First-principles data

PdIn [Pm-3m], Ta substituting for In, 1 in 16; optB86b-vdW (remark: doubtful: it includes the strain energy of another functional's geometry); substitution energy 1.07 eV
ordered RbMg$_{0.5}$Cd$_{0.5}$F$_{3}$ [P4/mmm], point defect $\mathrm{Cl_{F}}$ (next to 2 Cd), 1 in 18; GGA-PBEsol; substitution energy 2.36 eV
GaCd$_{2}$LiSe$_{4}$ [I-4], point defect $\mathrm{Zn_{Li}}$, 1 in 4; HSE; substitution energy 2.23 eV
Ca4O3F2 [C2/m], S substituting for O (6-fold site), 1 in 9; r2SCAN+D3(BJ)-ATM; substitution energy 2.54 eV
La2Rh3AuSb4 [C222], Ca substituting for La, 1 in 6; r²SCAN; substitution energy 1.17 eV
Hg2OCl [P-1], Cd substituting for Hg (2-fold site), 1 in 16; r2SCAN+rVV10; substitution energy -1.12 eV
La3CoBi [R-3m], Si substituting for Bi, 1 in 7; r2SCAN+SOC (remark: doubtful: it includes the strain energy of another functional's geometry); substitution energy 1.40 eV
LaSrSi$_{4}$ [I-4m2], point defect $\mathrm{Ta_{Sr}}$, 1 in 9; r2SCAN-L (remark: doubtful: it includes the strain energy of another functional's geometry); substitution energy 3.47 eV
ZrCs$_{2}$Br$_{5}$I [I4mm], point defect $\mathrm{Ba_{Cs}}$, 1 in 8; r²SCAN; substitution energy -0.47 eV
AlAu [Cmcm], point defect $\mathrm{Cd_{Al}}$, 1 in 12; TM (remark: doubtful: it includes the strain energy of another functional's geometry); substitution energy 0.47 eV
A15 Mo$_{3}$Ge [Pm-3n], point defect $\mathrm{Nb_{Mo}}$, 1 in 24; r2SCAN+SOC (remark: doubtful: it includes the strain energy of another functional's geometry); substitution energy -0.58 eV
AgNCO [P2$_{1}$/m], point defect $\mathrm{Sn_{N}}$, 1 in 8; PET-OMat-S+D3(BJ) (machine-learned potential); substitution energy 2.57 eV
V$_{2}$HfBaO$_{8}$ [P-3m1], point defect $\mathrm{Nb_{V}}$, 1 in 6; r²SCAN (remark: doubtful); substitution energy -0.41 eV
Cr$_{23}$C$_{6}$ [Fm-3m], point defect $\mathrm{Pb_{Cr}}$ (4-fold site), 1 in 23; OFR2; substitution energy 2.23 eV
TiGeTe4 [Cmc21], P substituting for Te (site 4 of 4), 1 in 24; PET-OMAD-S+D3(BJ) (machine-learned potential); substitution energy 0.56 eV
Al$_{3}$Ru$_{4}$B$_{2}$ [P4/mmm], point defect $\mathrm{Ge_{Al}}$ (next to 2 Al, 4 B and 8 Ru), 1 in 12; PET-OMat-S (machine-learned potential); substitution energy 2.15 eV
NiPt$_{7}$Si$_{8}$ [Pm], point defect $\mathrm{Fe_{Pt}}$ (site 7 of 7), 1 in 14; vdW-DF-C09 (remark: doubtful: it includes the strain energy of another functional's geometry); substitution energy 0.22 eV
Cr$_{3}$Zr$_{2}$Si [P6$_{3}$/mmc], point defect $\mathrm{Ti_{Cr}}$, 1 in 18; r²SCAN; substitution energy 0.17 eV
CrB4 [Immm], O substituting for B, 1 in 24; HSE (remark: doubtful: it includes the strain energy of another functional's geometry); substitution energy 1.91 eV
zinc tantalate [P4$_{2}$/mnm], point defect $\mathrm{Hf_{Ta}}$, 1 in 8; r²SCAN (remark: doubtful); substitution energy 0.97 eV
Sn$_{2}$NbZrS$_{8}$ [Pm], point defect $\mathrm{Bi_{Sn}}$ (site 2 of 2), 1 in 8; r2SCAN+D3(BJ)+SOC (remark: doubtful: it includes the strain energy of another functional's geometry); substitution energy 0.72 eV
CaCu3S3 [R-3], Sc substituting for Ca, 1 in 8; SevenNet-l3i5 (machine-learned potential); substitution energy -0.36 eV
stannite HgCu$_{2}$GeS$_{4}$ [I-42m], point defect $\mathrm{O_{S}}$, 1 in 16; MACE-MPA-0 (machine-learned potential); substitution energy -0.78 eV
Al$_{2}$Ca$_{3}$Si$_{2}$ [C2/m], point defect $\mathrm{Zn_{Al}}$, 1 in 10; r2SCAN+D3(BJ)-ATM (remark: doubtful: it includes the strain energy of another functional's geometry); substitution energy -0.07 eV